Computed values

r²SCAN+D3(BJ) predicts that monoclinic CaSe2O5(0 0 1) surface [#15] (10.7 Å thick film) has an E_vac − E_VBM of 6.8 eV.

r2SCAN predicts that cubic Ba2TbSbO6(1 1 0) surface [#225] (6.0 Å thick film) has an E_vac − E_VBM of 3.9 eV.